Task: estimate the PBEsol on HSE06 geometries result for Ta on Al's site in alpha-Al2O3 [R-3c] (charge 0, spin 1, about C3 symmetry, nucleus: Al with 6 O at 1.81 to 1.99 Å, 3.25 Å from the atom with the most spin, mean of 3 alike) (remark: the isotropic part lacks core polarization).
Answer: isotropic component of the aluminum-27 hyperfine interaction 11.6 MHz and axial part b of the aluminum-27 hyperfine interaction (A∥ = A_iso + 2b) 0.65 MHz

Q: What does PBEsol on HSE06 geometries give for Co at the Al position in aluminium nitride (AlN) (charge +1, spin 5/2, about C3v symmetry, nucleus: Al with 4 N at 1.89 Å, 4.99 Å from the atom with the most spin) (remark: the isotropic part lacks core polarization)?
A: The isotropic component of the aluminum-27 hyperfine interaction is 0.15 MHz and the axial part b of the aluminum-27 hyperfine interaction (A∥ = A_iso + 2b) is 0.16 MHz.